Relaxed structures from a DFT study of the step O-H* + WF6 → O-WF5* + HF on amorphous InGaZnO4 with 6.9 OH per nm²

They can include metastable forms, forms that only their symmetry keeps from distorting, and reference structures, such as a clean host or a free molecule. Many lattices were held, and may come from another functional. Learned potentials proposed many of the starting structures, and made any amorphous part.

A slab (5 F, 12 Ga, 13 H, 12 In, 55 O, 1 W and 12 Zn atoms), relaxed in r2SCAN+rVV10 with the first 49 atoms held:
110
Lattice="10.829 0 0 0.3179 10.7511 0 0 0 23" pbc="T T F"
H 6.159 1.301 4.788
H 9.985 6.903 4.75
O 6.706 1.677 5.482
H 1.831 8.44 5.487
O 10.09 6.826 5.7
O 8.868 9.608 5.8
H 6.772 5.285 5.884
O 2.513 8.651 6.131
H 3.297 10.146 6.311
O 6.423 4.947 6.713
Zn 3.717 7.121 6.652
Zn 6.086 3.032 6.78
O 2.601 5.678 6.766
Zn 0.766 6.134 6.838
Ga 9.493 8.29 6.821
In 7.698 0.346 6.874
O 3.888 10.652 6.912
O 5.386 7.717 7.192
O 0.259 7.92 7.801
O 4.489 2.702 7.864
Ga 4.83 9.322 7.923
O 7.258 2.042 8.019
O 1.716 3.176 7.993
Zn 1.709 9.127 7.986
H 9.552 5.044 8.146
O 6.345 10.305 8.126
In 2.622 1.39 8.152
O 10.501 5.272 8.197
O 8.415 7.617 8.2
In 3.377 4.463 8.328
In 6.727 6.307 8.395
O 9.246 10.389 8.537
O 0.994 0.127 8.631
O 3.435 8.629 8.993
In 5.629 1.426 9.35
O 4.987 5.459 9.332
Ga 10.218 0.599 9.431
O 8.09 4.944 9.369
O 9.913 2.411 9.484
Zn 8.079 2.971 9.499
In 7.68 9.351 9.533
In 0.573 3.853 9.64
In 10.23 7.105 9.588
O 3.678 0.929 9.87
O 2.184 5.177 9.933
Zn 4.381 7.154 10.131
O 6.287 7.765 10.135
O 6.467 2.804 10.714
Zn 2.419 8.977 10.718
O 0.56 8.513 10.633
O 6.587 0.069 10.747
O 1.53 2.353 10.879
Zn 5.653 4.551 11.027
O 10.399 5.542 10.968
Ga 8.674 4.979 11.194
O 8.764 8.328 11.196
O 9.959 0.35 11.279
Ga 2.887 1.188 11.624
O 3.295 7.316 11.651
Ga 7.116 7.555 11.816
O 8.917 3.298 11.937
Ga 10.286 9.345 11.854
In 2.297 5.44 12.042
O 7.17 5.721 11.994
O 3.027 10.109 12.087
In 10.765 2.17 12.237
In 6.498 1.246 12.375
O 4.28 4.635 12.422
O 4.431 1.677 12.641
O 5.951 8.474 12.918
Zn 4.014 8.581 12.966
O 1.667 1.376 13.247
O 1.007 4.072 13.311
Ga 4.731 3.266 13.541
O 1.228 6.643 13.514
O 10.754 9.664 13.613
Ga 8.398 3.333 13.742
O 6.598 2.938 13.751
O 7.282 0.057 13.973
H 6.161 5.893 14.009
H 1.775 7.34 13.952
Zn 1.835 10.366 13.995
O 9.689 2.062 14.175
O 8.416 7.945 14.16
O 9.155 4.885 14.313
Ga 7.021 9.123 14.266
Ga 0.227 5.372 14.52
O 2.737 8.715 14.462
Zn 9.148 0.299 14.557
In 1.617 2.621 14.894
O 6.55 5.927 14.898
F 4.289 6.536 14.873
Zn 10.308 8.424 15.032
O 3.705 3.2 15.093
Ga 8.45 6.369 15.153
H 3.036 8.535 15.364
O 10.252 6.674 15.705
O 1.403 0.743 15.801
H 3.934 3.872 15.757
O 6.026 8.482 15.752
O 0.998 4.33 15.955
O 9.925 10.026 16.147
H 0.654 0.538 16.375
W 5.467 6.884 16.356
H 0.606 4.427 16.828
F 5.056 5.083 16.847
F 7.501 6.573 16.841
F 3.787 7.586 16.861
H 9.322 9.936 16.89
F 5.684 7.181 18.175

A slab (5 F, 12 Ga, 13 H, 12 In, 55 O, 1 W and 12 Zn atoms), relaxed in rev-vdW-DF2 with the first 49 atoms held:
110
Lattice="10.829 0 0 0.3179 10.7511 0 0 0 23" pbc="T T F"
H 6.159 1.301 4.788
H 9.985 6.903 4.75
O 6.706 1.677 5.482
H 1.831 8.44 5.487
O 10.09 6.826 5.7
O 8.868 9.608 5.8
H 6.772 5.285 5.884
O 2.513 8.651 6.131
H 3.297 10.146 6.311
O 6.423 4.947 6.713
Zn 3.717 7.121 6.652
Zn 6.086 3.032 6.78
O 2.601 5.678 6.766
Zn 0.766 6.134 6.838
Ga 9.493 8.29 6.821
In 7.698 0.346 6.874
O 3.888 10.652 6.912
O 5.386 7.717 7.192
O 0.259 7.92 7.801
O 4.489 2.702 7.864
Ga 4.83 9.322 7.923
O 7.258 2.042 8.019
O 1.716 3.176 7.993
Zn 1.709 9.127 7.986
H 9.552 5.044 8.146
O 6.345 10.305 8.126
In 2.622 1.39 8.152
O 10.501 5.272 8.197
O 8.415 7.617 8.2
In 3.377 4.463 8.328
In 6.727 6.307 8.395
O 9.246 10.389 8.537
O 0.994 0.127 8.631
O 3.435 8.629 8.993
In 5.629 1.426 9.35
O 4.987 5.459 9.332
Ga 10.218 0.599 9.431
O 8.09 4.944 9.369
O 9.913 2.411 9.484
Zn 8.079 2.971 9.499
In 7.68 9.351 9.533
In 0.573 3.853 9.64
In 10.23 7.105 9.588
O 3.678 0.929 9.87
O 2.184 5.177 9.933
Zn 4.381 7.154 10.131
O 6.287 7.765 10.135
O 6.467 2.804 10.714
Zn 2.419 8.977 10.718
O 0.554 8.515 10.655
O 6.564 0.055 10.772
O 1.536 2.367 10.932
O 10.409 5.537 10.989
Zn 5.627 4.547 11.059
Ga 8.672 4.973 11.217
O 8.759 8.325 11.232
O 9.95 0.356 11.301
Ga 2.904 1.19 11.656
O 3.295 7.307 11.667
Ga 7.102 7.549 11.836
Ga 10.293 9.346 11.905
O 8.918 3.296 12.004
O 7.161 5.709 12.034
In 2.273 5.429 12.077
O 3.022 10.106 12.103
In 10.775 2.164 12.306
In 6.535 1.251 12.404
O 4.274 4.633 12.476
O 4.451 1.662 12.684
O 5.954 8.449 12.982
Zn 4.016 8.587 12.984
O 1.684 1.37 13.328
O 1.017 4.074 13.4
Ga 4.727 3.255 13.606
O 1.2 6.67 13.554
O 10.746 9.676 13.681
O 6.607 2.933 13.809
Ga 8.408 3.356 13.828
H 1.781 7.354 13.999
O 7.259 0.062 14.059
H 6.164 5.904 14.14
Zn 1.838 10.364 14.099
O 9.703 2.071 14.266
O 8.426 7.965 14.31
O 9.165 4.906 14.428
Ga 7 9.116 14.356
O 2.749 8.694 14.508
Ga 0.249 5.389 14.62
Zn 9.12 0.309 14.653
In 1.623 2.611 15.003
O 6.548 5.917 15.044
F 4.257 6.463 15.018
Zn 10.322 8.444 15.137
O 3.738 3.161 15.192
Ga 8.456 6.381 15.305
H 3.058 8.511 15.419
O 10.282 6.689 15.84
O 5.978 8.478 15.846
O 1.438 0.721 15.926
H 3.971 3.845 15.858
O 1.056 4.354 16.068
O 9.996 10.081 16.259
H 0.63 0.51 16.439
W 5.436 6.882 16.498
H 0.622 4.424 16.936
F 5.063 5.073 17.033
F 7.488 6.594 17.006
F 3.733 7.594 16.975
H 9.389 9.979 17.012
F 5.644 7.239 18.321

A slab (5 F, 12 Ga, 13 H, 12 In, 55 O, 1 W and 12 Zn atoms), relaxed in PBEsol with the first 49 atoms held:
110
Lattice="10.829 0 0 0.3179 10.7511 0 0 0 23" pbc="T T F"
H 6.159 1.301 4.788
H 9.985 6.903 4.75
O 6.706 1.677 5.482
H 1.831 8.44 5.487
O 10.09 6.826 5.7
O 8.868 9.608 5.8
H 6.772 5.285 5.884
O 2.513 8.651 6.131
H 3.297 10.146 6.311
O 6.423 4.947 6.713
Zn 3.717 7.121 6.652
Zn 6.086 3.032 6.78
O 2.601 5.678 6.766
Zn 0.766 6.134 6.838
Ga 9.493 8.29 6.821
In 7.698 0.346 6.874
O 3.888 10.652 6.912
O 5.386 7.717 7.192
O 0.259 7.92 7.801
O 4.489 2.702 7.864
Ga 4.83 9.322 7.923
O 7.258 2.042 8.019
O 1.716 3.176 7.993
Zn 1.709 9.127 7.986
H 9.552 5.044 8.146
O 6.345 10.305 8.126
In 2.622 1.39 8.152
O 10.501 5.272 8.197
O 8.415 7.617 8.2
In 3.377 4.463 8.328
In 6.727 6.307 8.395
O 9.246 10.389 8.537
O 0.994 0.127 8.631
O 3.435 8.629 8.993
In 5.629 1.426 9.35
O 4.987 5.459 9.332
Ga 10.218 0.599 9.431
O 8.09 4.944 9.369
O 9.913 2.411 9.484
Zn 8.079 2.971 9.499
In 7.68 9.351 9.533
In 0.573 3.853 9.64
In 10.23 7.105 9.588
O 3.678 0.929 9.87
O 2.184 5.177 9.933
Zn 4.381 7.154 10.131
O 6.287 7.765 10.135
O 6.467 2.804 10.714
Zn 2.419 8.977 10.718
O 0.563 8.512 10.633
O 6.573 0.065 10.75
O 1.528 2.348 10.894
Zn 5.655 4.552 11.033
O 10.402 5.54 10.967
Ga 8.677 4.976 11.193
O 8.764 8.326 11.204
O 9.956 0.35 11.28
Ga 2.894 1.18 11.632
O 3.293 7.307 11.647
Ga 7.113 7.546 11.815
Ga 10.295 9.346 11.855
O 8.924 3.308 11.96
O 7.175 5.714 12.009
In 2.303 5.42 12.055
O 3.041 10.097 12.088
In 10.771 2.165 12.259
In 6.506 1.235 12.386
O 4.295 4.632 12.436
O 4.439 1.662 12.652
O 5.957 8.442 12.948
Zn 4.022 8.571 12.954
O 1.675 1.349 13.264
O 1.014 4.05 13.34
Ga 4.737 3.251 13.548
O 1.262 6.61 13.549
O 10.761 9.648 13.618
O 6.606 2.914 13.768
Ga 8.404 3.332 13.767
O 7.277 0.039 13.999
H 1.816 7.338 13.975
Zn 1.841 10.346 14.037
H 6.19 5.906 14.062
O 9.682 2.039 14.183
O 8.438 7.94 14.221
Ga 7.027 9.1 14.294
O 9.169 4.855 14.407
Zn 9.143 0.272 14.547
O 2.733 8.668 14.45
Ga 0.253 5.354 14.565
In 1.636 2.595 14.919
F 4.322 6.539 14.919
O 6.574 5.915 14.967
O 3.73 3.174 15.113
Zn 10.32 8.422 15.053
Ga 8.47 6.361 15.214
H 3.06 8.477 15.356
O 10.283 6.676 15.744
O 1.42 0.712 15.831
H 3.958 3.867 15.775
O 6.057 8.48 15.799
O 1.043 4.311 15.997
O 10.033 10.064 16.152
H 0.581 0.49 16.292
W 5.486 6.884 16.412
H 0.58 4.345 16.851
F 5.026 5.086 16.894
F 7.51 6.563 16.919
F 3.807 7.633 16.885
H 9.441 9.985 16.919
F 5.678 7.177 18.237
